First-principles data

formula & space group & system & theory & remark & result \\
\hline
gas-phase reaction SiPh(OMe)3 + NH3 → SiPh(NH2)(OMe)2 + MeOH & - & - & ωB97M(2)//PBE0-D3(BJ) & not checked against measurements; the barrier from the reactants' complex may be much higher & activation enthalpy at 298 K (one step, from separated reactants) 122.4 kJ/mol \\
one He atom on free-standing pristine monolayer 1T-PtSe2 & - & - & r2SCAN+rVV10 & bonds of the sheet break open & zero-point correction to the energy relative to the free gas (at the transition state for passing through) 0.092 eV \\
dication [Co(NH$_{3}$)$_{4}$(OH)(H$_{2}$O)]²⁺ in water & - & octahedrally coordinated, singlet spin state & ωB97M-V/SMD//B3LYP-D4 with 12 explicit outer waters & - & total intrinsic atomic orbital charge on the outer waters 0.13 e \\
dissociation of adsorbed Mo(PF$_{3}$) into adsorbed Mo and adsorbed PF$_{3}$ on the Si-terminated (112) surface of tetragonal MoSi$_{2}$ & - & - & harmonic transition-state theory on r2SCAN+rVV10//rev-vdW-DF2 & the same calculation in rev-vdW-DF2 missed its lab check on barriers & log10 of the forward rate constant in s⁻¹ (200 °C) -3.1; log10 of the forward rate constant in s⁻¹ (300 °C) -0.1; log10 of the forward rate constant in s⁻¹ (400 °C) 2.0; log10 of the backward rate constant in s⁻¹ (300 °C, per site at unit coverages) 11.7 \\
amorphous Al$_{2}$O$_{3}$ with 7.2×10¹⁴ OH/cm² & - & full inhibitor layer of butylsilane (bound by SiH3(nBu) + H* → SiC4H11* + H2), 1.11 nm² periodic slab, molecular surface concentration 2.7 nm⁻² & optB88-vdW//r2SCAN+rVV10 & r2SCAN+rVV10 missed its lab check on layers' densities and losses; one patch of a glass that a learned potential made; sensitive to the site; the slab has a lower form & mean reaction energy per molecule -1.59 eV; reaction energy of putting back the most weakly held molecule -1.33 eV \\
1T-hafnium(IV) sulfide & P$\bar{3}$m1 & Cl in an interstitial position, chemical potentials referenced to the elemental phases & r2SCAN+rVV10 with HSE06 band edges & a lower state may be missing; the guest may have taken a host atom's site; not converged with the cell's size; not checked against measurements & formation energy with Fermi level in mid gap 0.65 eV; most stable charge with Fermi level in mid gap 1 e \\
vapor-phase conversion of PtCl2(CO)2 into PtH(NH2)Cl2(CO)2 via NH3 oxidative addition & - & - & CCSD(T)//ωB97X-D3(BJ) & the same calculation in ωB97M-V missed its lab check on transition metals' reaction enthalpies & reaction enthalpy at 298 K 154.6 kJ/mol \\
adsorbed AlH(CH$_{3}$) on Al-terminated RuAl(100) carrying 16.7 pre-adsorbed O per nm² & - & cell cross-section 1.07 nm^2 & rev-vdW-DF2 & this method missed its lab check on clean surfaces; the surface itself rearranges; the layer rearranges into a lower form than its reference; an adsorbed state may be short-lived; it binds differently on the clean surface & change in adsorption energy from the clean surface (positive if weaker) -2.79 eV \\
fluorite-type cobalt disilicide & Fm$\bar{3}$m & substitutional Fe impurity at the Co site & DFT-r2SCAN & not checked against measurements & isotropic principal value of the elastic dipole (positive if it expands the crystal) 0.9 eV \\
the gas-phase dissociative ionization e⁻ + AlF(OH)2 → AlF(OH) + OH⁺ + 2 e⁻ & - & - & CCSD(T)//ωB97X-D3(BJ) & not checked against measurements & thermochemical threshold energy at 0 K 18.45 eV \\
diamond cubic Si & Fd-3m & Ga on Si's site next to Ge on Si's site, charge -1, atom: Ge with 3 Si at 2.38 Å and 1 Ga at 2.42 Å, part of the defect & HSE06 ΔSCF on r2SCAN geometries & such values missed their lab check; one k-point can split like atoms by about 0.3 eV & core-level Ge 2p binding-energy shift (relative to Ge on Si's site at charge 0) -0.69 eV \\
gas-phase reaction GaCl2I → GaClI + Cl & - & - & a collision-limit estimate on r2SCAN-D4//PBE0-D3(BJ) & not checked against measurements & log10 of an upper bound on the high-pressure rate constant in s⁻¹ (200 °C) -25.5; log10 of an upper bound on the high-pressure rate constant in s⁻¹ (300 °C) -18.1; log10 of an upper bound on the high-pressure rate constant in s⁻¹ (400 °C) -12.8 \\
N on O's site in amorphous In-Ga oxide (In:Ga = 3:1) & - & at an O site originally bonded to In at 2.14 Å, In at 2.19 Å, In at 2.28 Å & HSE06 (relaxed in HSE06) & a learned potential made the glass; not checked against measurements, and a related check on crystals missed; the RPA puts such levels lower in energy; one site in one model & transition level below conduction band (+1/-1) 0.29 eV \\
gas-phase dissociative electron attachment e⁻ + GeEtCl → GeCl⁻ + C2H5 & - & - & r2SCAN-D4//ωB97X-D3(BJ) & not checked against measurements & thermochemical threshold energy at 0 K 0.93 eV \\
gas-phase oxidative addition Rh(C2H4)(acac) + SiH2Cl2 → Rh(SiH2Cl)(C2H4)(acac)Cl & - & acac: acetylacetonate & ωB97X-D3(BJ) & the bond is only partly broken in the product & Si-Cl distance (broken bond, in the product) 2.51 Å; Si-Cl Mayer bond order (broken bond, in the product) 0.39; Rh-Si distance (new bond in the product) 2.28 Å; Rh-Si Mayer bond order (new bond in the product) 0.87; Rh-Cl distance (new bond in the product) 2.32 Å; Rh-Cl Mayer bond order (new bond in the product) 0.76 \\
SrAu$_{2}$ & Imma & r2SCAN-optimized geometry with lattice parameters a < b < c & DFT-r2SCAN & - & mean Fermi velocity 8.90 ×10⁵ m/s \\